formula & space group & case & functional & remark & computed bandgap [eV] \\
\hline
V$_2$Te$_3$ & R$\bar{3}$, #148 & - & HSE06 & not the ground state; doubtful: the cell isn't fully relaxed & 0.00 \\
Cu2Al & Cmcm & - & r2SCAN & - & 0.00 \\
Ti$_5$Co (10$\bar{1}$0) & P6$_3$/mmc, #194 & film thickness 4.7 Å & WC & - & 0.00 \\
Zr$_5$AlPb$_2$ (101) & I4/mcm, #140 & film thickness 7.4 Å & HSEsol & - & 0.00 \\
Sc2Co3Ga & P63/mmc & (10-10) surface, 8.6 Å film & HSE06 & - & 0.00 \\
Bi2Sb2SeTe5 & Imm2 & - & OFR2 & - & 0.00 \\
Sc$_3$Zn$_2$In & P4/mmm, #123 & - & TM & - & 0.00 \\
Sc3CoIn3Ge2 & P-62m & (10-10) surface, 18.2 Å film & HSE06 & - & 0.00 \\
Cu$_2$SiSe$_3$ (100) & Cmc2$_1$, #36 & film thickness 5.7 Å & HISS & - & 2.58 \\
CdHg3Se2Te2 & R3m & (11-20) surface, 8.9 Å film & HSE12 & - & 1.70 \\
Ir$_3$WO$_8$ & Immm, #71 & - & r2SCAN & - & 0.00 \\
RbTiSe$_2$ & - & thin film exposing the (001) face, ~8 Å thick, indexed on the ordered crystal's axes, outermost Se replaced by S & HSE06 & - & 1.35 \\
HgBi$_2$ (10$\bar{1}$1) & P$\bar{3}$m1, #164 & film thickness 9.4 Å & LDA & - & 0.00 \\
Pd$_4$AuSn (100) & C2/m, #12 & film thickness 8.4 Å & r2SCAN+SOC & - & 0.00 \\
MnSn (10$\bar{1}$0) & P6/mmm, #191 & film thickness 7.7 Å & PBEsol & - & 0.00 \\
SnGe$_3$ (11$\bar{2}$0) & R$\bar{3}$, #148 & film thickness 10.3 Å & r2SCAN+SOC & - & 0.00 \\
Cs$_2$BiF$_6$ (111) & Fm$\bar{3}$m, #225 & film thickness 21.5 Å & HSE06 & - & 0.00 \\
NbS$_2$H & R3m, #160 & 2D sheet, 2-layer slab & HSE06+D3 & - & 2.76 \\
MgLa2Al & Fm-3m & (110) surface, 5.4 Å film & HSE12s & - & 0.00 \\
BaFeNiP$_2$O$_8$ & R3, #146 & - & r2SCAN & - & 0.00 \\
RhZnSn (110) & F$\bar{4}$3m, #216 & film thickness 10.7 Å & OFR2 & - & 0.00 \\
TiMnCoGe & F-43m & (110) surface, 8.1 Å film & rev-vdW-DF2 & - & 0.00 \\
ScCoTiSi$_2$ (010) & C2/m, #12 & film thickness 5.8 Å & r2SCAN & - & 0.00 \\
PbTe$_2$ (001) & Pa$\bar{3}$, #205 & film thickness 7.6 Å & HSEsol & - & 1.35 \\
Cd$_2$STe (100) & Pmn2$_1$, #31 & film thickness 10.9 Å & PBEsol & - & 1.42 \\
Ga$_4$AlN$_2$As$_3$ (11$\bar{2}$0) & R3m, #160 & film thickness 5.5 Å & HSE06 & - & 1.30 \\
BaAsF & C2/m & (010) surface, 8.9 Å film & rev-vdW-DF2 & - & 0.31 \\
GaAl$_4$P$_4$Sb & C2, #5 & - & v2-sregTM & - & 0.85 \\
TiSiC$_2$ (11$\bar{2}$0) & R3m, #160 & film thickness 6.3 Å & HSE06 & doubtful: the cells may differ in a second way, such as a distortion that only some of them made, so their differences needn't come from the stated change & 1.19 \\
Mg$_3$Pd$_2$In (110) & P4/mmm, #123 & film thickness 8.7 Å & HISS & - & 0.00 \\
Sc$_2$SbBi (100) & Pbcm, #57 & film thickness 8.3 Å & PBEsol & - & 0.00 \\
Hf$_3$ZrIn$_3$ (0001) & P6$_3$/m, #176 & film thickness 5.0 Å & PBEsol & - & 0.00 \\